formula	space group	case	functional	remark	result
NbNiB2	Pnma, No. 62	-	r²SCAN	-	formation enthalpy -0.67 eV per atom
YCu4P2	R-3m, No. 166	-	r²SCAN	-	atomic volume 14.3 A^3/atom
Sr2NiNbO6	I4/m, No. 87	-	r²SCAN	the magnetic order is undecided	total magnetic moment per atom 0.10 μ_B/atom
(0 0 1)-oriented Hf4RhHg surface	P4/mmm, No. 123	-	PBEsol	-	specific surface energy 1.53 J/m²
Mg3MoN4	Pmn21, No. 31	temperature: 300, mass of: Mo, mass: 24.3	Boltzmann equation in the hybrid HSE06, with Mo's mass set to 24.3	-	average lattice thermal conductivity at 300 K from the Boltzmann transport equation (HSE06, mass of one element changed) 39.25 W/(m·K); lattice thermal conductivity along the most conductive direction at 300 K from the Boltzmann transport equation (HSE06, atomic mass of one element changed) 41.67 W/(m·K); phonon thermal conductivity κph in the lowest-κ direction at 300 K, from the Boltzmann equation with the HSE06 hybrid functional and a modified mass for one element 36.00 W/(m·K); lattice thermal conductivity anisotropy ratio κ_max/κ_min at 300 K (BTE, HSE06, one element's mass changed) 1.16; average κL without isotope scattering at 300 K (HSE06 BTE, one element's mass modified) 41.42 W/(m·K); mean relative phonon linewidth at 300 K (BTE, HSE06, one element's mass changed) 0.66 %
FeCoGa	P-3m1, No. 164	-	r²SCAN	-	atomic volume 12.0 A^3/atom
PrRe4Si2	Cmmm, No. 65	-	r²SCAN	-	atomic volume 17.2 A^3/atom
Cs2HgTe	Fm-3m	(100) surface	r2SCAN+rVV10	-	specific surface energy 0.36 J/m²
tetratin triphosphide	R-3m, No. 166	-	the Boltzmann equation for a metal (on r2SCAN's electron-phonon coupling, with PBEsol's spin-orbit correction)	-	r2SCAN electron mean free path at 300 K, including any spin-orbit correction 9.2 nm; intrinsic (phonon-limited) resistivity ρ at 300 K 24.11 μΩ·cm; electrical resistivity of a square nanowire 8 nm wide at 300 K (r2SCAN, with any SOC correction) 37.2 μΩ·cm; Drude relaxation time at 300 K (r2SCAN, with any spin-orbit correction) 9.3 fs; resistivity anisotropy ρ_max/ρ_min (r2SCAN, with any spin-orbit correction) 2.00; minimum over directions of the phonon-limited resistivity ρ at 300 K (r2SCAN, with SOC correction if any) 20.10 μΩ·cm
(11-20)-oriented wurtzite manganese monoselenide surface	-	-	r²SCAN	-	specific surface energy 0.47 J/m²
(3 2 1)-oriented Ag4TeSe5 surface	I4/m, No. 87	-	r2SCAN+rVV10	-	electron work function 5.33 eV
PrPd2Sn4	Cmcm, No. 63	-	r2SCAN+rVV10	4f moments left out	total magnetic moment per atom 0.00 μ_B/atom
HfZrS2	R-3m, No. 166	-	G₀W₀@r2SCAN	-	inelastic lifetime τ of 2 eV electrons in the G0W0 approximation 4.0 fs; G0W0 electron inelastic mean free path at 2 eV 2.2 nm; G0W0 electron inelastic mean free path at 5 eV 1.0 nm; inelastic lifetime τ of 2 eV holes in the G0W0 approximation 4.8 fs; hot-hole inelastic mean free path λh at 2 eV from one-shot GW 4.3 nm
In2TeO6	P321	-	r²SCAN	-	electronic contribution to the dielectric constant from r2SCAN 3.98
Sr2Cu6P5	I4/mmm, No. 139	-	isotropic Eliashberg theory in r2SCAN	-	superconducting transition temperature from isotropic Eliashberg theory 0.1 K
CaMgHg	Pnma	-	r²SCAN	-	total magnetic moment per atom 0.00 μ_B/atom
Dy3GaTe2	C2/m, No. 12	-	r²SCAN	-	elastic shear modulus 36 GPa; modulus of elasticity in tension 90 GPa
Nb4CrSi3	I4/mcm, No. 140	-	r2SCAN, from the Fermi surface	-	mean free-carrier plasma frequency ωpl 1.94 eV
Ga2AlSb3	I-4m2	temperature: 300, mass of: Ga, mass: 114.8	Boltzmann equation in r2SCAN+rVV10, with Ga's mass set to 114.8	-	κl,avg (300 K, BTE, r2SCAN, mass of one element modified) 18.80 W/(m·K); lattice thermal conductivity along the most conductive direction at 300 K (BTE, r2SCAN, atomic mass of one element changed) 21.43 W/(m·K); lowest directional κL at 300 K (r2SCAN, phonon BTE, mass of one element altered) 13.56 W/(m·K); ratio of maximum to minimum directional lattice thermal conductivity at 300 K from the Boltzmann transport equation with r2SCAN and an altered atomic mass for one element 1.58; isotopically pure average lattice thermal conductivity at 300 K (r2SCAN, BTE, one element's mass changed) 19.16 W/(m·K); average phonon linewidth-to-frequency ratio at 300 K from the r2SCAN Boltzmann transport equation with the mass of one element modified 0.55 %
B4C	Cm	-	r2SCAN+rVV10	-	computed Kane energy at the minimum direct band gap 0.02 eV
nickelous sulfate	Cmcm, No. 63	temperature: 300	Boltzmann equation in the hybrid HSE06	-	average phonon linewidth-to-frequency ratio at 300 K from the Boltzmann transport equation with HSE06 1.57 %; κC/(κP + κC) at 300 K (phonon BTE, HSE06) 3.08 %
SrSnS3	Pnma	-	Boltzmann equation in r2SCAN+rVV10	-	r2SCAN BTE coherent share of κ_lat at 300 K 8.00 %; max/min LTC anisotropy at 300 K (DFT-r2SCAN + BTE) 2.26; lattice thermal conductivity along the least conductive direction at 300 K (BTE, r2SCAN) 1.81 W/(m·K); mean fractional phonon linewidth at T = 300 K from r²SCAN Boltzmann transport calculations 2.20 %; isotropic average of the lattice thermal conductivity tensor at 300 K (Boltzmann transport, r2SCAN meta-GGA) 2.63 W/(m·K)
MgCrF6	R-3	-	HSE06	-	HSE06 maximum zone-center phonon frequency without the non-analytical term correction 678 1/cm; IR intensity of the strongest mode (HSE06) 1392 km/mol per formula unit; HSE06 total integrated infrared absorption intensity per unit volume 32.71 km/mol per Å³; fraction of the total IR intensity in the strongest line (HSE06) 41 %; position of the strongest IR peak (HSE06) 600 1/cm
Y4NiAu3	Pmm2	-	r²SCAN	-	total magnetic moment per atom 0.00 μ_B/atom